triclinic AuBr3ClGa (No. 1) by hybrid DFT (HSE06) -> calculated bandgap energy 3.6 eV
B2 MnNi, uniaxially strained by -1% along [001] by hybrid DFT (HSE06) -> calculated bandgap energy 0.0 eV [measured: unstrained MnNi (L1_0, P4/mmm): band gap = 0 eV (a metal, no gap)]
orthorhombic carbon disulfide (CS2) (No. 60), at 1.5 GPa by optB88-vdW -> calculated bandgap energy 2.1 eV
trigonal Ba3Nb2O9Ti (No. 164), at 20 GPa by hybrid DFT (HSE06) -> calculated bandgap energy 0.0 eV
trigonal Nb3Si2Sn2Ti (No. 164), 5% unlike-species pairs, P-3m1 ordering by AM05 -> calculated bandgap energy 0.0 eV
CuPtPd4Au2 (I4/mmm) by DFT (r2SCAN) -> calculated bandgap energy 0.0 eV
monoclinic C2H9N11O8 (No. 15), at 1 GPa by HSE06+D3(BJ) -> calculated bandgap energy 4.6 eV
MgZrPd2 (Cmmm) by TM -> calculated bandgap energy 0.0 eV
trigonal C4SiTa2V (No. 156), cell parameters taken from Ta2NbSiC4 by hybrid DFT (HSE06) -> calculated bandgap energy 0.0 eV
orthorhombic chromium phosphate (CrPO4) (No. 63), at 15 GPa by r2SCAN0 -> calculated bandgap energy 5.3 eV
orthorhombic Cs3FH2 (No. 71) by PBE0 -> calculated bandgap energy 4.5 eV
monoclinic Co3FeMnNi2Pd (No. 15) by hybrid DFT (HSE06) -> calculated bandgap energy 0.0 eV